First-principles data

formula  system  theory  remark  C_Q(¹⁷O) [MHz]
amorphous In-Ga oxide (In:Ga = 1:2)  O atom (bonded to 2 In and 1 Ga; 2.74 Å from the defect) at an O vacancy (charge +2; the missing O was bonded to 3 In and 1 Ga; nearest metals In at 2.3 Å, In at 2.3 Å, Ga at 2.5 Å, In at 2.9 Å and Ga at 3.6 Å)  LAK on r²SCAN geometries  such values missed their lab check; a learned potential made the glass; includes a lasting rearrangement of the glass  5.30